DFT results

formula & symmetry & system & method & remark & result \\
\hline
(010)-oriented ZnV2O6 surface & Ccce, orthorhombic & - & r2SCAN+rVV10 & - & ionization potential (semilocal DFT) 8.90 eV; semi-local DFT electron affinity (EA) 7.25 eV \\
K2C2O4 & Pbam, orthorhombic & - & HSE06 & - & calculated band-gap energy 4.39 eV \\
(10-10)-oriented LiNiAl2 surface & P6_3/mmc, hexagonal & non-spin-polarized & r²SCAN & - & surface formation energy 1.12 J m⁻² \\
YPaO4 & Fd-3m, cubic & ion: Cu, by: interstitial, directions: 1 & r2SCAN (on a learned potential's structures, which DFT didn't relax again where its forces were small, with any size correction from that potential's own relaxations) & - & diffusion barrier of interstitial copper along the most favourable path 2.65 eV \\
(01-12)-oriented Pt2B surface & R3m, rhombohedral & - & r²SCAN & - & surface formation energy 1.18 J m⁻² \\
(100)-oriented Cu2HgGeSe2S2 surface & C2, monoclinic & - & r²SCAN & - & surface formation energy 0.33 J m⁻² \\
AlSbO4 & Cmmm & - & r²SCAN & - & net spin moment 0.00 μB/atom \\
Li2Ir2Zn3Ga & Pn-3m & (211) surface & r²SCAN & - & surface formation energy 1.51 J m⁻² \\
CsLiNi12Sb2O18 & Cm, monoclinic & - & r2SCAN+U & - & highest magnetic moment on any atom 1.67 μB; magnetization 0.00 T; energy change from FM to the most stable non-FM ordering -65 meV per magnetic atom \\
Zr4AlC2 & Cmcm, orthorhombic & - & r²SCAN & - & bulk modulus K 152 GPa \\
CsNdZnTe3 & Cmcm, orthorhombic & - & HSE06 & 4f levels left out & calculated band-gap energy 2.10 eV \\
Ba3Y2Zr2Si16N28 & Pm, monoclinic & - & r²SCAN & - & calculated Eg^dir 2.98 eV \\
ZnAl2GeAs4 & Cmc2_1, orthorhombic & - & r²SCAN & - & net spin moment 0.00 μB/atom \\
V7N6 & R-3 & - & r²SCAN & - & net spin moment 0.00 μB/atom \\
TaPd24Cu2Zn10Al11 & P-3m1, trigonal & - & r²SCAN & - & elastic shear modulus 37 GPa; Young's modulus 103 GPa \\
Mg2CdZn2Te5 & I-4m2, tetragonal & - & r2SCAN+rVV10 & - & formation enthalpy -0.71 eV per atom \\